Simulation summary

AgAs₂ (space group P2₁/c), (001) surface plane, 11.6 Å film; HSE06; electron affinity (EA): 4.61 eV